Calculated properties

Co2Ni3 in I4/mmm; PET-OMat-S (machine-learned potential); volume per atom: 10.8 Å^3/atom